Computed values

1. VSe2H (R3m, rhombohedral): rVV10 C13 16.08 GPa, C33 48.64 GPa, C44 10.55 GPa, Poisson's ratio (Hill) 0.274
2. Cs3H2F (I4/mmm, tetragonal): GGA-PBEsol C13 4.68 GPa, C33 33.01 GPa, C44 6.17 GPa, Poisson's ratio (Hill) 0.244, vL (polycrystal) 2.502 km/s, transverse sound velocity vt of the polycrystalline aggregate 1.456 km/s
3. Pt2Ni3Cu (P4/mmm, tetragonal): GGA-PBEsol C13 196.0 GPa, C33 256.9 GPa, C44 139.6 GPa, highest spin moment of any atom 0.700 Bohr magnetons, Poisson's ratio (Hill) 0.319, vL (polycrystal) 4.986 km/s
4. Pt2CuZn (I4/mmm, tetragonal): GGA-PBEsol C13 193.2 GPa, C33 228.6 GPa, C44 101.1 GPa, Poisson's ratio (Hill) 0.355, vL (polycrystal) 4.389 km/s, transverse sound velocity vt of the polycrystalline aggregate 2.080 km/s